Simulation summary

- Ge2SSe (space group Pmc21), 2D sheet, 3 monolayers: DFT-r2SCAN (remark: doubtful) electron affinity 3.4 eV
- (11-20)-oriented AlBN2 surface (space group P3m1), thickness t = 8.6 Å: HSE06@PBE electron affinity 2.1 eV
- (10-10)-oriented MgS surface (space group P63mc), thickness t = 10.5 Å: DFT-PBE electron affinity 4.0 eV
- (100)-oriented S2Zr surface (space group Pca21), thickness t = 6.4 Å: DFT-PBEsol electron affinity 3.1 eV
- (110)-oriented CuScSe2 surface (space group I-42d), thickness t = 8.0 Å: DFT-PBE electron affinity 4.9 eV
- SnGe2Se3 (space group Cm), (010) surface, 6.0 Å film: DFT-PBEsol electron affinity 4.1 eV
- SbScSe2Te (space group R3m), 2D sheet, layer number N = 1: DFT (LDA) (remark: doubtful) electron affinity 4.2 eV
- RbInTe2, (101) film, about 8 Å thick, with Cs for the outermost Rb: DFT-PBEsol electron affinity 3.1 eV
- (11-20)-oriented As3In5P2 surface (space group R3m), thickness t = 6.5 Å: DFT-PBE electron affinity 4.4 eV
- (11-20)-oriented AlGaPSb surface (space group P3m1), thickness t = 8.2 Å: DFT-HSE06 electron affinity 3.6 eV
- (11-20)-oriented Cd4SSeTe2 surface (space group R3m), thickness t = 6.6 Å: DFT-r2SCAN electron affinity 3.8 eV
- (110)-oriented Pb2SSe surface (space group P4/mmm), thickness t = 12.0 Å: HSE06@PBE electron affinity 3.3 eV